When neutral gold on the tantalum site (Au_Ta) in TaAu4 (C2/m) (30-atom host supercell) is calculated with r2SCAN meta-GGA, the density of states N(E) averaged over approximately EF ± 0.4 eV is 0.474 states/eV per atom.
When La2Pd6B (0001) (R-3m) (15.4 Å thick film) is calculated with r2SCAN meta-GGA, the work function is 3.81 eV.